Computed values

Calculations on Hf12N15H (space group R3) with r²SCANh yield a density of 12.85 g/cc and a signed distance to the hull of all other phases (positive above) of 170 meV/atom.
With r2SCAN, we obtain for MoNbB4 (space group P6/mmm, hexagonal) a density of 7.16 g/cc, a signed distance to the hull of all other phases (positive above) of 102 meV/atom, an E_coh per atom of 6.63 eV/atom and a N(EF) of 0.39 per eV per atom.
With r²SCAN+rVV10, we obtain for GaSiS (space group R-3m) a density of 3.37 g/cc, a signed distance to the hull of all other phases (positive above) of 27 meV/atom and an E_coh per atom of 4.13 eV/atom.
With r2SCAN, we obtain for V2CN (space group P63/mmc, hexagonal) a density of 6.00 g/cc, a signed distance to the hull of all other phases (positive above) of 89 meV/atom, an E_coh per atom of 6.33 eV/atom and a N(EF) of 0.34 per eV per atom.
Calculations on MnTh3Si5 (space group P-62c, hexagonal) with r2SCAN yield a density of 7.97 g/cc, a signed distance to the hull of all other phases (positive above) of 46 meV/atom, an E_coh per atom of 5.56 eV/atom and a N(EF) of 0.64 per eV per atom.
Calculations on LiCaYMg3N4 (space group Pc) with r²SCAN+rVV10 yield a density of 3.52 g/cc, a signed distance to the hull of all other phases (positive above) of 34 meV/atom and an E_coh per atom of 4.41 eV/atom.
Calculations on SnZn19Te20 (space group I-4, tetragonal) with r²SCAN+rVV10 yield a density of 5.62 g/cc, a signed distance to the hull of all other phases (positive above) of 35 meV/atom and an E_coh per atom of 2.60 eV/atom.
With r2SCAN, we obtain for Ru2LiO4 (space group Pnma, orthorhombic) a density of 6.41 g/cc, a signed distance to the hull of all other phases (positive above) of 74 meV/atom, an E_coh per atom of 4.95 eV/atom and a N(EF) of 0.33 per eV per atom.
With r2SCAN, we obtain for WSnBa2O6 (space group P21/c, monoclinic) a density of 6.89 g/cc, a signed distance to the hull of all other phases (positive above) of 136 meV/atom and an E_coh per atom of 5.76 eV/atom.
With r2SCAN, we obtain for CoFeP (space group P-62m, hexagonal) a density of 7.50 g/cc, a signed distance to the hull of all other phases (positive above) of 15 meV/atom, an E_coh per atom of 4.68 eV/atom and a N(EF) of 0.46 per eV per atom.
Calculations on MgBa3Si2O8 (space group Fd-3, cubic) with r2SCAN yield a density of 4.40 g/cc and an E_coh per atom of 5.88 eV/atom.
Calculations on Hf3InS6 (space group P-31m, trigonal) with r2SCAN yield a density of 5.27 g/cc, a signed distance to the hull of all other phases (positive above) of 34 meV/atom, an E_coh per atom of 5.51 eV/atom and a N(EF) of 0.31 per eV per atom.
Calculations on PdLi (space group Pnma, orthorhombic) with r2SCAN yield a density of 6.85 g/cc, a signed distance to the hull of all other phases (positive above) of 81 meV/atom, an E_coh per atom of 3.17 eV/atom and a N(EF) of 0.31 per eV per atom.
Calculations on Mo2SiSe4S2 (space group P21/c) with r2SCAN yield a density of 4.41 g/cc, a signed distance to the hull of all other phases (positive above) of 21 meV/atom and an E_coh per atom of 4.28 eV/atom.
With r2SCAN, we obtain for In2Ni3S2 shandite a density of 6.94 g/cc, a signed distance to the hull of all other phases (positive above) of -66 meV/atom, an E_coh per atom of 4.01 eV/atom and a N(EF) of 0.42 per eV per atom.
Calculations on Mg4LiRb3Te4Br4 (space group P-43m, cubic) with r²SCAN+rVV10 yield a density of 3.50 g/cc, a signed distance to the hull of all other phases (positive above) of 62 meV/atom and an E_coh per atom of 3.11 eV/atom.
With PBE0, we obtain for Sr16Hf7TeO32 (space group P1) a density of 6.35 g/cc and a signed distance to the hull of all other phases (positive above) of 52 meV/atom.
Calculations on V16InMg30CuO72 (space group P3, trigonal) with r2SCAN yield a density of 3.99 g/cc, a signed distance to the hull of all other phases (positive above) of 75 meV/atom and an E_coh per atom of 5.54 eV/atom.
Calculations on NpTh3O8 (space group I-43m, cubic) with r2SCAN yield a density of 10.25 g/cc, a signed distance to the hull of all other phases (positive above) of 9 meV/atom and an E_coh per atom of 7.80 eV/atom.
With r2SCAN, we obtain for Rh3Sc2Si2 (space group Ibam, orthorhombic) a density of 7.02 g/cc, a signed distance to the hull of all other phases (positive above) of 74 meV/atom, an E_coh per atom of 5.85 eV/atom and a N(EF) of 0.59 per eV per atom.
Calculations on ZrHfSe4 (space group P2/m, monoclinic) with rev-vdW-DF2 yield a density of 6.48 g/cc and a signed distance to the hull of all other phases (positive above) of 0 meV/atom.
Calculations on AgVTeO6 (space group P-31c) with r2SCAN yield a density of 5.61 g/cc, a signed distance to the hull of all other phases (positive above) of 36 meV/atom and an E_coh per atom of 4.39 eV/atom.
With r2SCAN, we obtain for Ir5Ge3 (space group Pbam) a density of 16.69 g/cc, a signed distance to the hull of all other phases (positive above) of 156 meV/atom, an E_coh per atom of 6.00 eV/atom and a N(EF) of 0.40 per eV per atom.
Calculations on antiperovskite Rb3AuO (space group Pm-3m) with r²SCAN+rVV10 yield a density of 4.81 g/cc and an E_coh per atom of 2.57 eV/atom.
Calculations on K4Na4Mg7CdH24 (space group C2/m) with r2SCAN yield a density of 1.90 g/cc and an E_coh per atom of 2.20 eV/atom.
Calculations on Be4ZnO5 (space group Imm2, orthorhombic) with r2SCAN yield a density of 3.93 g/cc and an E_coh per atom of 5.73 eV/atom.
With r2SCAN, we obtain for TiGe (space group I41/amd) a density of 6.24 g/cc, a signed distance to the hull of all other phases (positive above) of 41 meV/atom, an E_coh per atom of 4.89 eV/atom and a N(EF) of 0.48 per eV per atom. In the lab, TiGe (orthorhombic, Pmm2) shows a density of 5.86 g/cm³.
Calculations on Rb3Mg3CH3Br8 (space group Ama2, orthorhombic) with r²SCAN+rVV10 yield a density of 3.70 g/cc, a signed distance to the hull of all other phases (positive above) of 32 meV/atom and an E_coh per atom of 3.34 eV/atom.
With r2SCAN, we obtain for Al4V (space group Cm, monoclinic) a density of 3.41 g/cc, a signed distance to the hull of all other phases (positive above) of 95 meV/atom, an E_coh per atom of 3.98 eV/atom and a N(EF) of 0.39 per eV per atom.
Calculations on VW4C5 (space group P63/mmc) with r2SCAN yield a density of 13.92 g/cc, a signed distance to the hull of all other phases (positive above) of 44 meV/atom, an E_coh per atom of 7.68 eV/atom and a N(EF) of 0.23 per eV per atom.
With r2SCAN, we obtain for Heusler SnHfRu2 (space group Fm-3m, cubic) a density of 12.63 g/cc, a signed distance to the hull of all other phases (positive above) of -153 meV/atom and an E_coh per atom of 6.24 eV/atom.
Calculations on Rh2HgSe4 (space group Fd-3m, cubic) with r²SCAN+rVV10 yield a density of 7.91 g/cc, a signed distance to the hull of all other phases (positive above) of 15 meV/atom and an E_coh per atom of 3.77 eV/atom.